{"compound": "monoclinic rubidium tantalate", "method": "r2SCAN shifted to the HSE06 gap", "direct absorption onset at α = 1 μm⁻¹ [eV]": 5.33, "calculated absorption onset relative to the band gap [eV]": 0.17, "direct absorption onset at α = 10 μm⁻¹ [eV]": 5.52, "direct contribution to the absorption coefficient at 589 nm [per μm]": 0.00, "maximum theoretical PV efficiency for a 0.5-micrometer-thick absorber (direct absorption only) [%]": 0.0}
{"compound": "AuIn₃O₆", "space_group": "P1̄", "method": "r2SCAN shifted to the HSE06 gap", "direct absorption onset at α = 1 μm⁻¹ [eV]": 3.24, "calculated absorption onset relative to the band gap [eV]": 0.66, "direct absorption onset at α = 10 μm⁻¹ [eV]": 3.67, "direct contribution to the absorption coefficient at 589 nm [per μm]": 0.00, "maximum theoretical PV efficiency for a 0.5-micrometer-thick absorber (direct absorption only) [%]": 2.1}
{"compound": "K₂CdI₂F₂", "space_group": "I4/mmm", "method": "r2SCAN shifted to the HSE06 gap + SOC", "direct absorption onset at α = 1 μm⁻¹ [eV]": 3.77, "calculated absorption onset relative to the band gap [eV]": 0.34, "direct absorption onset at α = 10 μm⁻¹ [eV]": 4.83, "direct contribution to the absorption coefficient at 589 nm [per μm]": 0.00, "maximum theoretical PV efficiency for a 0.5-micrometer-thick absorber (direct absorption only) [%]": 0.7}
{"compound": "Sr₂MnHfO₆", "space_group": "C2/m", "method": "r2SCAN+U shifted to the HSE06 gap", "direct absorption onset at α = 1 μm⁻¹ [eV]": 3.82, "calculated absorption onset relative to the band gap [eV]": 0.34, "direct absorption onset at α = 10 μm⁻¹ [eV]": 3.95, "direct contribution to the absorption coefficient at 589 nm [per μm]": 0.00, "maximum theoretical PV efficiency for a 0.5-micrometer-thick absorber (direct absorption only) [%]": 0.4}
{"compound": "Cs2Mg3NpF12", "space_group": "R-3m", "method": "r2SCAN shifted to the HSE06 gap", "direct absorption onset at α = 1 μm⁻¹ [eV]": 6.41, "calculated absorption onset relative to the band gap [eV]": 2.23, "direct absorption onset at α = 10 μm⁻¹ [eV]": 7.94, "direct contribution to the absorption coefficient at 589 nm [per μm]": 0.00, "maximum theoretical PV efficiency for a 0.5-micrometer-thick absorber (direct absorption only) [%]": 0.0}
{"compound": "SnCl₄·5H₂O", "space_group": "C2/c", "method": "r2SCAN+rVV10 shifted to the HSE06 gap", "direct absorption onset at α = 1 μm⁻¹ [eV]": 5.01, "calculated absorption onset relative to the band gap [eV]": 0.10, "direct absorption onset at α = 10 μm⁻¹ [eV]": 5.58, "direct contribution to the absorption coefficient at 589 nm [per μm]": 0.00, "maximum theoretical PV efficiency for a 0.5-micrometer-thick absorber (direct absorption only) [%]": 0.0}
{"compound": "K₂B₄O₅(OH)₄·H₂O", "space_group": "P1̄", "method": "r2SCAN shifted to the HSE06 gap", "direct absorption onset at α = 1 μm⁻¹ [eV]": 7.53, "calculated absorption onset relative to the band gap [eV]": 0.43, "direct absorption onset at α = 10 μm⁻¹ [eV]": 9.09, "direct contribution to the absorption coefficient at 589 nm [per μm]": 0.00, "maximum theoretical PV efficiency for a 0.5-micrometer-thick absorber (direct absorption only) [%]": 0.0}
{"compound": "C10H12O3", "space_group": "P-1", "method": "r2SCAN+rVV10 shifted to the HSE06 gap", "direct absorption onset at α = 1 μm⁻¹ [eV]": 4.68, "calculated absorption onset relative to the band gap [eV]": 0.10, "direct absorption onset at α = 10 μm⁻¹ [eV]": 4.88, "direct contribution to the absorption coefficient at 589 nm [per μm]": 0.00, "maximum theoretical PV efficiency for a 0.5-micrometer-thick absorber (direct absorption only) [%]": 0.0}